Computed values

| Crystal | Case | Theory | Remark | Quadrupole coupling C_Q of ¹⁷O [MHz] |
|---|---|---|---|---|
| InGaZnO4 (amorphous, low density, 5.53 g/cm³) | O atom (bonded to 1 In, 1 Ga and 1 Zn; 3.49 Å from the defect) at an O vacancy (charge 0; the missing O was bonded to 2 In and 1 Ga; nearest metals In at 1.9 Å, In at 2.0 Å, Ga at 2.9 Å, Zn at 3.9 Å and Zn at 4.0 Å) | HSE06 on r²SCAN geometries | such values missed their lab check; a learned potential made the glass | 5.53 |